Computed values

At the r2SCAN+rVV10 level, a lone Ir adatom on 1.5% biaxially compressed Cu(100) (remark: this method missed its lab check on metal adatoms) shows an adsorption energy from the free atom (negative if bound) of -4.992 eV.